Simulation summary

* ZrSiO4 (I4_1/amd), P_{Si}–Va_{Zr} pair, charge -1, C1 symmetry, local vibrational mode: the highest of 3 found about its light atoms, mainly a stretch of O-P: RPBE at r2SCAN's lattice (remark: its lab check passed, but had no case like this) harmonic wavenumber ν̃ 1160 1/cm
* normal-density amorphous SiO2 generated by bond switching, one Xe atom: transition-state theory on PBE0-D3(BJ) on r2SCAN+rVV10 geometries (remark: not checked against measurements; the glass is a bond-switching model; uncertain by an order of magnitude or more; a real film may be far more permeable) median log10 gas permeability over 5 cells (mol·m⁻¹·s⁻¹·Pa⁻¹, dilute limit, 25 °C) -56.1, median log10 gas permeability over 5 cells (mol·m⁻¹·s⁻¹·Pa⁻¹, dilute limit, 200 °C) -40.7, median log10 gas permeability over 5 cells (mol·m⁻¹·s⁻¹·Pa⁻¹, dilute limit, 400 °C) -32.9, median log10 gas permeability over 5 cells (mol·m⁻¹·s⁻¹·Pa⁻¹, dilute limit, 900 °C) -25.0
* the reaction Mo(CO)6* + O* → Mo(CO)5* + CO2* on Mo(321) precovered with 10.8 O per nm², 1.67 nm² cell: optB88-vdW//rev-vdW-DF2 (remark: the same calculation in rev-vdW-DF2 missed its lab check on clean surfaces' barriers; the barrier may be too high, as the path starts above the reactants' lowest state; it binds differently on the clean surface; the clean surface's cell may differ in width) difference in gas-referenced transition-state energy between the covered and clean surfaces (covered − clean) 6.65 eV
* SiC (F-43m), iron replacing silicon at the carbon core of the Lomer edge dislocation, Burgers vector 1/2⟨110⟩, line along ⟨110⟩, glide plane (001), core structure: 5/7 ring, one defect per 12.3 Å of line: dielectric-dependent r2SCAN hybrid on r2SCAN geometries (remark: the same calculation in r2SCAN missed its lab check in Si; the crystal between the cell's cores is strongly sheared) defect–dislocation binding energy for q = -1, positive for attraction 1.55 eV
* amorphous InZnO_x (In/Zn = 1/5), O atom (bonded to 4 Zn; 2.59 Å from the defect) at an O vacancy holding one H (charge +1; as H on metal; the missing O was bonded to 4 Zn; nearest metals Zn at 1.9 Å, Zn at 2.0 Å, Zn at 2.2 Å, Zn at 2.3 Å and Zn at 2.7 Å): LAK on r2SCAN geometries (remark: such values missed their lab check; a learned potential made the glass) oxygen-17 quadrupolar coupling C_Q -2.90 MHz
* GaP, Cr_{Ga} center, charge -1, 4 unpaired electrons: HSE (remark: rough, as its electronic state depends on the k-points) on-site IFC of Cr (softest axis) 8.7 eV/Å², intermediate principal value of the onsite force-constant tensor Φ_ii of the chromium atom 10.3 eV/Å², on-site force constant of Cr along the stiffest direction 10.3 eV/Å²
* cubic BN (F-43m) with a 6.25% S fraction on the N sublattice (5.3×10²¹ cm⁻³), periodic array of neutral dopants, at the undoped r2SCAN lattice, no spin-orbit coupling: HSE06 on r2SCAN geometries (remark: not checked against measurements) valence-band shift ΔE_v relative to the undoped crystal, aligned at the host cores 0.059 eV, VBM spectral weight 95 %, proportion of the VBM wavefunction residing on S 8.8 %, change in CBM energy due to doping, with the host atom cores as reference -0.546 eV, retained spectral weight at the conduction band minimum (CBM) 98 %, CBM weight on S 12 %
* amorphous In-Zn oxide (In:Zn = 2:1), O atom (bonded to 3 In; 3.62 Å from the defect) at an O vacancy (charge +2; the missing O was bonded to 2 In and 1 Zn; nearest metals Zn at 1.5 Å, In at 2.1 Å, Zn at 2.7 Å, In at 2.9 Å and Zn at 3.1 Å): LAK on r2SCAN geometries (remark: such values missed their lab check; a learned potential made the glass) oxygen-17 quadrupolar coupling C_Q 5.09 MHz
* F-terminated bixbyite In2O3(111) (3.4 F nm⁻²), ligand transfer F* + SiCl4 → Cl* + SiFCl3, which hands Cl to a top In atom (originally bonded to 3 O and 3 F), 1.78 nm² cell: transition-state theory on HSE06-D3(BJ)//r2SCAN+rVV10 (remark: r2SCAN+rVV10 missed its lab check on barriers; the reagent may bind far more strongly at the surface's O) log10 k (k in s⁻¹) at 150 °C, starting from the adsorbed state 2.9, log10 k (k in s⁻¹) at 250 °C, starting from the adsorbed state 4.5, log10 k (k in s⁻¹) at 350 °C, starting from the adsorbed state 5.7
* CuAu-ordered GaAlAs2 (P-4m2), K on Al's site, an ordered alloy: HSE emission linewidth at 300 K for electron capture by the -1 charge state 0.34 eV
* RhSi (Pnma), S migration by the interstitial mechanism, on the way S takes a site of Si and pushes that atom out, in the fastest direction, along [010], under 1 bar each of H2S and H2, as if the solution stayed dilute and no compound formed: RPBE + harmonic transition-state theory on rescaled r2SCAN geometries and vibrations (remark: not checked against measurements) log10 P (permeability in atoms/m/s, T = 100 °C) -48.6, log10 P (permeability in atoms/m/s, T = 400 °C) -18.2, log10 P (permeability in atoms/m/s, T = 800 °C) -3.9
* bond scission in HfF4* yielding HfF3* + F* on Si-terminated HfSi(210) (axes chosen so that b < c < a): rev-vdW-DF2 (remark: this method puts whole depositions too far uphill) reaction energy for separately adsorbed reactants and products 0.42 eV
* amorphous In-Ga-Zn-O (In:Ga:Zn = 1:3:2), O atom (bonded to 2 Ga and 1 Zn; 3.82 Å from the defect) at interstitial H (charge -1; as a hydroxyl; nearest metals Ga at 2.5 Å, Zn at 2.5 Å, Zn at 2.6 Å, Ga at 2.7 Å and In at 2.9 Å): HSE06 on r2SCAN geometries (remark: such values missed their lab check; a learned potential made the glass; metals trap two of the electrons, and in HSE06 such forms are almost never as stable as charge +1; includes a lasting rearrangement of the glass; the sign means little, as η is near 1) oxygen-17 quadrupolar coupling C_Q 5.71 MHz
* reaction CoCp(CO)2* → Co(CO)2* + (Cp)* on Si-terminated CoSi2(111) precovered with 6.1 Co per nm², 1.49 nm² cell: r2SCAN+rVV10//rev-vdW-DF2 (remark: the same calculation in rev-vdW-DF2 missed its lab check on clean surfaces' barriers; may include the slab's own magnetism; DFT didn't follow the whole path; the clean surface's value is doubtful) difference in gas-referenced transition-state energy between the covered and clean surfaces (covered − clean) -1.83 eV
* Si, In_{Si}–Pt_{Si} pair, charge 0, spin 1/2, about Cs symmetry, nucleus: In with 3 Si at 2.54 to 2.55 Å and 1 Pt at 2.63 Å, part of the defect, 3.95 Å from the atom with the most spin: PBEsol on HSE06 geometries (remark: the isotropic part lacks core polarization) ¹¹⁵In isotropic hyperfine constant -42.2 MHz, b(¹¹⁵In) (A∥ = a + 2b) 8.59 MHz
* a single Ag adatom at an A step (with a square microfacet) of Au(111): transition-state theory on r2SCAN+rVV10 (remark: this method missed its lab check on barriers; only a scale, as the barrier is under 3 kT) intralayer hop rate per path on the terrace, 250 °C 1.2e+11 s⁻¹, intralayer hop rate per path on the terrace, 400 °C 2e+11 s⁻¹